Computed values

[GGA-PBEsol] Ga diffusion along the Σ5 (210)[001] symmetric tilt grain boundary in fcc Al (remark: the same calculation in r2SCAN missed its lab check): migration energy of the substitutional gallium–aluminum vacancy complex along [001] = 0.46 eV, migration energy of the substitutional gallium–aluminum vacancy complex along [1-20] = 0.49 eV, Ga interstitial(cy) migration barrier along [001] = 0.40 eV
[RPBE//r²SCAN+rVV10] β-phase ZrF4(100), reaction Zr* + 4 F* + 4 HI(g) → Zr vacancy + ZrI4(g) + 4 HF(g) at a top Zr atom (originally bonded to 6 F), periodic surface cell, 1.54 nm² in area (remark: r2SCAN+rVV10 missed its lab check on which materials etch): energy of the overall reaction per atom removed = 2.05 eV
[r²SCAN+rVV10//rev-vdW-DF2] the reaction Ti(CH3)* + H* → Ti* + CH4* on Al-terminated γ-TiAl(110) (remark: this method puts whole depositions too far uphill; the energy of spin polarization is rev-vdW-DF2's; the slab's lower magnetic state isn't used): ΔrE for separately adsorbed species = 0.73 eV
[transition-state theory on optB88-vdW//r²SCAN+rVV10] amorphous Si3N4 with 4.3×10¹⁴ cm⁻² NH2 and 4.3×10¹⁴ cm⁻² NH, reaction Mo(C6H6)2 → Mo(C6H6)* + C6H6 at a full inhibitor layer of acetic acid (bound by AcOH + NH2* → C2H3O2* + NH3; 4.3 per nm²), surface cell area 1.16 nm², p = 10 Pa (remark: not checked against measurements; a structure isn't fully relaxed; from a constrained structure, not a true saddle; its edge-sharing tetrahedra may be unusually reactive; one patch of a glass that a learned potential made; the slab has a lower form; the true top may be higher; with estimated vibrations): log10 of the reaction probability per surface collision at 250 °C = -11.4
[r²SCAN+rVV10] GaN(0001) with 75% of the surface Ga atoms terminated by OH and 25% by H2O, after replacement of 5.7 OH/nm² with Br, periodic surface cell, 1.05 nm² in area (remark: a rebuilt layer, which a real surface needn't reach; the polar slab has an unscreened field; the starting surface has a lower form): N_broken (back bonds, per cell) = 3
[rev-vdW-DF2] the reaction H2O* + Cl* → HCl* + OH* on Si-terminated tetragonal MoSi2(112) (remark: not checked against measurements): ΔrE for separately adsorbed species = 0.33 eV
[r²SCAN+rVV10] InF3(01-12) surface, ligand transfer F* + Hacac → acac* + HF, which hands acac to a top In atom (originally bonded to 6 F), periodic surface cell, 1.17 nm² in area (remark: this method missed its lab check on barriers; the barrier may be largely the molecule's release from another site): reaction barrier with respect to the adsorbed reactant = 0.67 eV, transition state energy with respect to the separated reactants = -0.61 eV, reverse barrier height referenced to the adsorbed products = 0.23 eV
[r²SCAN ΔSCF on HSE06 geometries] monoclinic HfO2(001)/amorphous SiO2 stack, Hf atom (bonded to 7 O at 2.04 to 2.48 Å; 2.5 Å from the defect's centre; 1.5 Å into the monoclinic HfO2 from the interface) at an O vacancy (charge +2; 0.2 Å into the monoclinic HfO2 from the interface) in a stack (remark: atoms' shifts narrowly missed their lab check; one small model of the interface; includes a wider rearrangement of the stack; atoms move off their sites; the defect has rebonded away from its first site; not converged with the cell's size; the frozen core made Hf's shifts 21% too large in test molecules): XPS binding-energy shift of Hf 4f from the same atom's defect-free value = 0.72 eV
[DFT-LDA] polar orthorhombic (Pca21) ZrO2 with Ba on 3.12% of the cation sites and compensating vacancies on 1.56% of the O sites, (111) film at +2% biaxial strain, one quasi-random Zr31BaO63 cell, uniform polarization reversal with the polar and spacer layers swapping roles (remark: the same calculation in r2SCAN+rVV10 missed its lab check; real films switch at far lower fields): intrinsic switching field from the maximum slope of the energy path, forward = 6.8 MV/cm, Ec (intrinsic, max. path slope, backward) = 6.5 MV/cm
[RPBE ΔSCF on r²SCAN+rVV10 geometries] clean Cu(111), surface Cu atom (bonded to 9 Cu, and to Cl of the adsorbate; 0.1 Å above the adsorbate-free surface's top heavy atom; one of 6 alike) beside reacted GaCl3 (split into ClGa (on Cu) and 2 × Cl (on Cu)), adsorbed at an areal density of 1.14/nm² (remark: its lab check passed, but had no case like this; other products may be lower): EB(Cu 2p3/2) (EF = 0, calibrated to one experimental line) = 932.57 eV, Cu 2p3/2 chemical shift referenced to the substrate's own Cu 2p3/2 line = -0.24 eV
[optB88-vdW//rev-vdW-DF2] decomposition of adsorbed RuO(C2H4)F3 to adsorbed RuOF3 and adsorbed C2H4 on the Ru(0001) surface (remark: this method puts whole depositions too far uphill): ΔrE for separately adsorbed species = -0.43 eV
[harmonic transition-state theory on RPBE//rev-vdW-DF2] CH3C(CH2)NC* → CH2C(CH2)NC* + H* on Ni/Si-terminated NiSi(111) (remark: the barrier may be far too high, as the path may not begin at the reactant's lowest pose): log10 of the site-normalized backward rate constant in s⁻¹ at unit coverages, 300 °C = 3.4
[RPBE on rescaled rev-vdW-DF2 geometries] inward diffusion of H at the ferromagnetic Co(0001) surface, 2.1 H atoms/nm², from the lowest-energy site within 2.15 Å below the surface to the lowest-energy site at a depth of 2.15–4.3 Å: ZPE-uncorrected overall barrier = 0.49 eV
[rev-vdW-DF2//r²SCAN+rVV10] methylated amorphous SiO2 with 2.8 × 10¹⁴ Si-CH3/cm² and 1.4 × 10¹⁴ OH/cm² (SiOCH model), tricarbonyl(trimethylenemethane)ruthenium adsorbed on a full inhibitor layer of benzoic acid (bound by PhCOOH + OH* → C7H5O2* + H2O; 0.7 per nm²), 1.45 nm² of surface per supercell (remark: not checked against measurements; one patch of a glass that a learned potential made; the slab may have a lower form): molecular ΔE_ads (negative for binding) = -0.55 eV
[transition-state theory on rev-vdW-DF2//r²SCAN+rVV10] amorphous HfO2 with 6.7 OH per nm², tetrakis(dimethylamido)hafnium adsorbed on a full inhibitor layer of 1,2,4-triazole (bound by triazole + OH* → C2H2N3* + H2O; 4.2 per nm²), less one molecule per cell,, 1.19 nm² cell, gas at 10 Pa (remark: not checked against measurements; one patch of a glass that a learned potential made; with estimated vibrations): log10 of the equilibrium site occupancy (fraction of sites) by the intact molecule at 250 °C, neglecting reactions = -12.7
[transition-state theory on r²SCAN+rVV10] clean Si0.5Ge0.5(001)-(2×1) surface of a layer commensurate with the silicon lattice (−2.0% in-plane strain), reaction B (adatom) + Si (top layer) → B (top layer) + Si (adatom) (an adatom's exchange into the top layer), slab model with a 2.36 nm² lateral cell (remark: not checked against measurements; one random arrangement of the alloy): log10 of the rate coefficient for crossing the barrier, in s⁻¹, at 400 °C = 6.5, log10 of the rate coefficient for crossing the barrier, in s⁻¹, at 600 °C = 8.1, log10 of the rate coefficient for crossing the barrier, in s⁻¹, at 800 °C = 9.1, log10 of the rate coefficient for crossing the barrier, in s⁻¹, at 1000 °C = 9.7
[B3LYP-D4/C-PCM] first transition state in the aqueous cleavage of the B-F bond of [B(OH)3-F]⁻ by water, 3 further explicit waters, in pure water, dissociative path; at this point: B-F breaks: r(B–F_leaving) = 1.966 Å, unsigned wavenumber of the imaginary mode = 241 cm-1
[ωB97M-V//ωB97X-D3(BJ)] gas-phase dissociation SeH(NHMe)⁻ (in loosely held pieces) → SeH⁻ + NHMe (remark: not checked against measurements): dissociation energy (T = 0 K) = 0.44 eV
[GGA-PBEsol] α-In2Se3-type monolayer of Ga2S3 at the transition state of uniform reversal with its dipole opposite to the polar form's, the polar form is taken with its fourfold metal below and sixfold above, in an applied vertical field D/ε0, positive upward, atoms held fixed (remark: not checked against measurements): E_rel w.r.t. the polar form at an E-field of 2 V/nm = 101.71 meV per 5-atom cell
[r²SCAN] Al1 N1 (P63mc), ordered Mg-for-Al substitution (1 per 8 Al sites), wurtzite, charge-neutral Al7MgN8 supercell, space group P3m1, uniaxial tension along [0001], other stress components relaxed: lateral strain ε_lat parallel to [2-1-10] at 1% axial extension = -0.2 %, lateral strain ε_lat parallel to [2-1-10] at 2.5% axial extension = -0.5 %, lateral strain ε_lat parallel to [2-1-10] at 5% axial extension = -1.0 %, lateral strain ε_lat parallel to [2-1-10] at 7.5% axial extension = -1.3 %, lateral strain ε_lat parallel to [2-1-10] at 10% axial extension = -1.5 %, lateral strain ε_lat parallel to [2-1-10] at 12.5% axial extension = -1.7 %
[HSE] HfZrO4 (Cmmm), Ge on Hf's site, with the pure elements as reservoirs (remark: a hybrid suits this metal reservoir poorly; not checked against measurements): formation energy for EF in the middle of the band gap = 6.69 eV, thermodynamically stable charge state at EF = E_VBM + Eg/2 = 0.00 e, E_f(q = +2, EF = E_VBM) = 5.71 eV, E_f(q = 0, EF = E_VBM) = 6.69 eV, E_f(q = -2, EF = E_VBM) = 14.50 eV
[rev-vdW-DF2] COS adsorbed on TiN(111), with a full layer of NH in the places of the next N, coverage 1.08 per nm², reacted: CHNSO (with NH from the surface, on Ti) (remark: not checked against measurements; an idealized termination; other products may be lower): reactive adsorption energy E_ads vs. gas-phase adsorbate (more negative = stronger binding) = -0.44 eV
[r²SCAN+rVV10] one Al atom on free-standing single-layer trigonal-prismatic (1H) MoS2 with one top-face S vacancy, at 4% biaxial tensile strain (remark: this method missed its lab check): −ΔE_ads at the most stable site, relative to the free atom = 3.61 eV, energy of the transition state for crossing the sheet, with the free atom as zero = -1.16 eV, formation energy at the most stable site, referenced to bulk Al = 0.13 eV, relative energy of the pass-through transition state (zero: Al atom in its bulk) = 2.57 eV, energy at the most stable site relative to an adatom on the pristine sheet = -1.42 eV, energy at the through-sheet saddle point with respect to an adatom on the defect-free sheet = 1.03 eV
[r²SCAN] a-InGaZnO4 with interstitial O, peroxide site, bond lengths at q = 0: O–In 2.16 and 2.40 Å on one end, O–Ga 1.86 Å and O–In 2.24 Å on the other, EF = EC, μ_O = ½E(O2) (remark: a learned potential made the glass; not checked against measurements, and a related check on crystals missed; one site in one model): ΔEf (charge -2) = -1.30 eV
[ωB97M-V with measured sublimation enthalpies] reaction Mo(acac)3(g) + 27/10 SiH4(g) → Mo(s) + 27/10 SiH3OC(CH3)(CHC(CH3)(O))(g) + 3/10 CO2(g) + 6/5 CH4(g), acac: acetylacetonate (remark: this method missed its lab check): heat of reaction at 298 K (ΔH) = -1.56 eV
[PBEsol ΔSCF on r²SCAN+rVV10 geometries] adsorbate-free In2O3(111) in the bixbyite structure, surface In atom (bonded to 5 O, and to Cl of the adsorbate; 1.2 Å below the adsorbate-free surface's top heavy atom) beside the adsorbed product of the step MoO2Cl2 → MoO2Cl* + Cl*, adsorbed at an areal density of 0.56/nm² (remark: its lab check passed, but had no case like this; its calibration, in a metal, may not carry over; the product may have lower forms): indium 3d5/2 ionisation energy referred to the adsorbate-free surface's vacuum level after calibration against a single measured line = 449.63 eV
[r²SCAN+rVV10 with PBEsol's Born charges and ε∞] Ruddlesden-Popper-type Ba3Ti2O7, (001) film at 0% biaxial strain, space group Fmm2, the ideal Ruddlesden-Popper cell's axes a ≤ b, single domain at 0 K and fixed strain (remark: this method missed its lab check; functionals disagree on how polar it is; the cell is polar, so this may be a frozen ferroelectric's response): average total (electronic + ionic) dielectric constant = 48.0, out-of-plane static κ = 27.6, a-axis static dielectric constant = 58.2, static permittivity εb = 58.2, static k value in the c direction = 27.6
[rev-vdW-DF2//r²SCAN+rVV10] HCl on the bare (110) surface of rutile SnO2, coverage 0.78 per nm², reacted: split into Cl (on Sn) and H (on O), 1 Cl-H bond opened (remark: not checked against measurements; depends on the slab's thickness): reactive adsorption energy E_ads vs. gas-phase adsorbate (more negative = stronger binding) = -2.12 eV
[r²SCAN+rVV10] OH-terminated amorphous Al2O3 (7.2 OH nm⁻²), reaction O-H* + acetone → O-(acetone·H)*, 1.11 nm² of surface per supercell (remark: one patch of a glass that a learned potential made; the slab has a lower form): H–O separation at the saddle point for the bond that forms = 1.14 Å, C–O separation at the saddle point for the bond that forms = 1.75 Å, dTS(O–H) of the bond cleaved in the reaction = 1.29 Å, lower limit of the transition-state imaginary frequency = 409 cm-1
[HSE06+rVV10 on r²SCAN+rVV10 geometries] single Bi atom on free-standing monolayer 1H-WS2 with a V_WS3 vacancy complex (one W and three neighbouring S, cut from the upper face) (remark: the same calculation in r2SCAN+rVV10 missed its lab check): −ΔE_ads at the most stable site, relative to the free atom = 2.71 eV, energy of the transition state for crossing the sheet, with the free atom as zero = -0.79 eV, energy at the most stable site relative to an adatom on the pristine sheet = -2.39 eV, energy at the through-sheet saddle point with respect to an adatom on the defect-free sheet = -0.47 eV
[LAK ΔSCF on r²SCAN geometries] metal-insulator-metal stack (amorphous SiO2, TaN(001) electrodes, O excess of 4.0 atoms/nm²), Si atom (bonded to 4 O at 1.59 to 1.67 Å; 5.4 Å into the amorphous SiO2 from the electrode's outer plane) in a stack (remark: atoms' shifts narrowly missed their lab check; one small model of the interface; the oxide's binding energies are probably too high): EB(Si 2p) relative to EF, calibrated to one measured peak = 103.53 eV
[rev-vdW-DF2] Si-terminated NbSi2(10-12) with one Nb atom 3.3 Å below the surface replaced by Mo: height of Mo relative to the top atomic plane of the clean surface = -3.32 Å, Mo off-centering distance = 0.04 Å, nearest-neighbor Mo–Si distance = 2.56 Å, q_Bader(Mo) = 0.21 e, maximum host-atom displacement = 0.09 Å